Calculated properties

compound; space group; case; method; remark; result
4H-CSi; -; Hg at the Si position (HgSi), 4H polytype, charge 0, spin 1, on the hexagonal site of Si, about Cs symmetry, nucleus: Si with 4 C at 1.86 to 1.89 Å, 3.8 Å from the atom with the most spin, mean of 2 alike; HSE06; "rough, as it's sensitive to the k-mesh; the isotropic part lacks core polarization"; "Si-29 contact hyperfine constant 12.3 MHz; b(²⁹Si) (A∥ = a + 2b) -0.66 MHz"
(0001) face of α-quartz (SiO2), originally adsorbate-free and capped by Si-O-Si bridges, with 4.9 × 10¹⁴ O atoms/cm² each replaced by 2 Cl; -; removal of one surface atom as SiCl4(g), surface unit cell of 1.44 nm²; HSE06//r²SCAN+rVV10; "not checked against measurements; a rebuilt layer, which a real surface needn't reach; an upper bound"; energy required for removal at the least strongly held site found, any ligands being taken from the surface 0.66 eV
MgO; Fm-3m; Ni at the Mg position (NiMg), net spin moment: 2 μB for charge 0, 1 μB for charge -1; DD-r²SCAN + one-dimensional multiphonon theory with HSE06 coupling; such values missed their lab check badly, and real capture can be far faster; direct non-radiative multiphonon capture cross-section for electrons at room temperature, defect initially in charge state 0 4.4e-16 cm²
monoclinic ZrO2; P21/c; interstitial N, net spin 1 μB at charge +2 and 0 μB at charge +1; r²SCAN; -; "configuration-coordinate difference ΔQ between the q = +2 and q = +1 equilibrium geometries 2.92 amu^½ Å; maximum ionic displacement between the +2 and +1 charge states 0.43 angstrom"